{"compound": "near-interface oxygen vacancy in a-SiO2/a-InGaZnO4", "system": "site in the amorphous SiO2 film, 1.6 Å off interface 1, bonds to 2 silicon and 1 zinc", "method": "HISS", "remark": "one site in one model; one charge is only metastable; a nearby site is lower; a lower state of another sort isn't counted; the same calculation in HSE06 missed its lab check", "ε(+2/+1) − E_VBM, a-InGaZnO4 [eV]": 5.76}
{"compound": "defect complex V_O + 2 Cl near the heterointerface of an amorphous Al2O3 film on amorphous InGaZnO4", "system": "d_int = 0.2 Å (in a-InGaZnO4, from interface #1)", "method": "HISS", "remark": "one site in one model; a metastable level in HSE06; the same calculation in HSE06 missed its lab check", "ε(+1/0) − E_VBM, a-InGaZnO4 [eV]": 1.63}